According to HSE, orthorhombic AgLiTl2Br2Cl2 [Pmm2] has a threshold energy for strong absorption (10 per micrometer) of 4.053 eV, a power reflection coefficient at 589 nm of 14.23 %, a refractive index at 589 nm of 2.211, an extinction coefficient k at 589 nm of 0.000, a refractive index at 193 nm of 2.302 and an extinction coefficient k at 193 nm of 1.454.

At the r²SCAN level, tetragonal GaVO4 (gallium vanadate) [I41/amd] shows a threshold energy for strong absorption (10 per micrometer) of 3.658 eV, a power reflection coefficient at 589 nm of 16.67 %, a refractive index at 589 nm of 2.380, an extinction coefficient k at 589 nm of 0.000, a refractive index at 193 nm of 1.535 and an extinction coefficient k at 193 nm of 1.108.